Q: What does PBEsol give for the (110) surface of HfZrMoZn [F-43m] (9.3 Å film)?
A: The E$_{surf}$ is 1.97 J/m2.

Q: What does r2SCAN+SOC give for a Pb$_{2}$CdSeTe$_{2}$(010) slab [Imm2] (9.3 Å thick) (remark: doubtful: it includes the strain energy of another functional's geometry)?
A: The E$_{surf}$ is 0.22 J/m2.

Task: estimate the r2SCAN result for a SrAuBi(11-20) slab [P6$_{3}$mc] (4.8 Å thick) (remark: doubtful: it includes the strain energy of another functional's geometry).
Answer: E$_{surf}$ 0.62 J/m2

Task: estimate the r2SCAN+D3(BJ) result for a Lu$_{2}$O$_{3}$(0001) slab [R-3c] (9.8 Å thick).
Answer: E$_{surf}$ 1.98 J/m2